magnesium pyrosulfate (MgS<sub>2</sub>O<sub>7</sub>) (space group P-1)
functional: r²SCAN
r2SCAN gap without the coupling: 6.62 eV

MgO<sub>12</sub>Zr<sub>6</sub> (space group R-3)
functional: r²SCAN
mean Bader basin volume (Mg): 4.6 Å³
mean Bader basin volume (Zr): 10.7 Å³
mean Bader basin volume (O): 12.9 Å³

B<sub>3</sub>RhV (space group Cmcm)
functional: r²SCAN
formation energy: -0.6 eV per atom

AgAsHfO<sub>5</sub> (space group C2/c)
functional: r²SCAN
mean electron effective mass: 0.46 electron masses